Simulation summary

According to DFT (r2SCAN), an O atom (bonded to 3 Ga; 3.06 Å from the defect) at an O vacancy with one H 2.8 Å away (charge -1; as H on metal; the missing O was bonded to 2 Ga and 1 Zn; the metals nearest to the vacant site are Ga at 1.5 Å, Zn at 1.9 Å, Ga at 2.1 Å, Zn at 3.3 Å and Ga at 3.4 Å) in a-Ga-Zn-O (cation ratio Ga:Zn = 1:1) (remark: not checked against measurements; a learned potential made the glass; metals trap two of the electrons; without the cell's charged background, about 0.2 eV higher per unit of positive charge; with the core hole its sign may differ) has an O 1s XPS binding energy shift (initial-state approximation) referenced to the mean of all O sites in the defect-free film of -0.03 eV and an initial-state O 1s core-level binding energy shift relative to the same atom in the defect-free structure of -0.90 eV.
According to DFT (r2SCAN), an O atom (bonded to 1 Ga and 3 Zn; 2.59 Å from the defect) at an O vacancy holding one H (charge -1; as H on metal; the missing O was bonded to 4 Zn; nearest metals Zn at 1.6 Å, Zn at 1.7 Å, Zn at 1.7 Å, Zn at 2.2 Å and Zn at 3.5 Å) in amorphous Ga-Zn oxide (Ga:Zn = 1:5) (remark: not checked against measurements; a learned potential made the glass; metals trap two of the electrons, and in HSE06 such forms are almost never as stable as charge +1; without the cell's charged background, about 0.2 eV higher per unit of positive charge; with the core hole its sign may differ) has an O 1s XPS binding energy shift (initial-state approximation) referenced to the mean of all O sites in the defect-free film of 0.42 eV and an initial-state O 1s core-level binding energy shift relative to the same atom in the defect-free structure of 0.26 eV.
According to DFT (r2SCAN), an O atom (bonded to 4 In; 3.39 Å from the defect) at interstitial H (charge -1; as H on metal; nearest metals In at 1.8 Å, In at 1.9 Å, Zn at 2.2 Å, Zn at 3.5 Å and In at 3.5 Å) in a-In-Zn-O (cation ratio In:Zn = 5:1) (remark: not checked against measurements; a learned potential made the glass; usually not the lowest form at this charge; without the cell's charged background, about 0.2 eV higher per unit of positive charge; with the core hole its sign may differ) has an O 1s XPS binding energy shift (initial-state approximation) referenced to the mean of all O sites in the defect-free film of -0.20 eV and an initial-state O 1s core-level binding energy shift relative to the same atom in the defect-free structure of 0.23 eV.
According to DFT (r2SCAN), an O atom (bonded to 1 In, 1 Ga and 2 Zn; 3.69 Å from the defect) at interstitial H (charge -1; as H on metal; nearest metals Zn at 1.6 Å, In at 1.9 Å, Zn at 2.4 Å, Zn at 2.5 Å and Ga at 2.9 Å) in amorphous phase of In-Ga-Zn-O with 2:1:3 cation stoichiometry (remark: not checked against measurements; a learned potential made the glass; usually not the lowest form at this charge; without the cell's charged background, about 0.2 eV higher per unit of positive charge; with the core hole its sign may differ) has an O 1s XPS binding energy shift (initial-state approximation) referenced to the mean of all O sites in the defect-free film of 0.49 eV and an initial-state O 1s core-level binding energy shift relative to the same atom in the defect-free structure of -0.05 eV.
At the DFT (r2SCAN) level, an O atom (bonded to 4 In; to 3 In without the defect; 3.27 Å from the defect) at an O vacancy (charge 0; the missing O was bonded to 2 In and 1 Ga; nearest metals In at 1.7 Å, Ga at 1.8 Å, In at 2.6 Å, Zn at 3.7 Å and Ga at 3.8 Å) in amorphous phase of In-Ga-Zn-O with 10:1:1 cation stoichiometry (remark: not checked against measurements; a learned potential made the glass; with the core hole its sign may differ) shows an O 1s XPS binding energy shift (initial-state approximation) referenced to the mean of all O sites in the defect-free film of -0.36 eV and an initial-state O 1s core-level binding energy shift relative to the same atom in the defect-free structure of -0.04 eV.
According to DFT (r2SCAN), an O atom (bonded to 1 Ga and 2 Zn; 3.49 Å from the defect) at interstitial H (charge -1; as H on metal; nearest metals Ga at 1.7 Å, In at 1.9 Å, In at 2.3 Å, Zn at 3.2 Å and Ga at 3.5 Å) in amorphous phase of In-Ga-Zn-O with 3:1:2 cation stoichiometry (remark: not checked against measurements; a learned potential made the glass; usually not the lowest form at this charge; without the cell's charged background, about 0.2 eV higher per unit of positive charge; with the core hole its sign may differ) has an O 1s XPS binding energy shift (initial-state approximation) referenced to the mean of all O sites in the defect-free film of -0.16 eV and an initial-state O 1s core-level binding energy shift relative to the same atom in the defect-free structure of 0.10 eV.
At the DFT (r2SCAN) level, an O atom (bonded to 1 In and 2 Ga; 2.16 Å from the defect) at interstitial H (charge -1; as H on metal; nearest metals Ga at 1.5 Å, Ga at 2.2 Å, Ga at 2.6 Å, Ga at 3.2 Å and Ga at 3.3 Å) in amorphous In-Ga oxide (In:Ga = 1:5) (remark: not checked against measurements; a learned potential made the glass; usually not the lowest form at this charge; without the cell's charged background, about 0.2 eV higher per unit of positive charge; with the core hole its sign may differ) shows an O 1s XPS binding energy shift (initial-state approximation) referenced to the mean of all O sites in the defect-free film of -0.05 eV and an initial-state O 1s core-level binding energy shift relative to the same atom in the defect-free structure of -0.16 eV.
According to DFT (r2SCAN), an O atom (bonded to 4 Zn; 3.62 Å from the defect) at an O vacancy holding two H (charge 0; as two H on metals; the missing O was bonded to 4 Zn; nearest metals Zn at 1.9 Å, Zn at 1.9 Å, Zn at 2.3 Å, Zn at 2.4 Å and Zn at 3.1 Å) in a-In-Zn-O (cation ratio In:Zn = 1:5) (remark: not checked against measurements; a learned potential made the glass; with the core hole its sign may differ) has an O 1s XPS binding energy shift (initial-state approximation) referenced to the mean of all O sites in the defect-free film of -0.27 eV and an initial-state O 1s core-level binding energy shift relative to the same atom in the defect-free structure of -0.27 eV.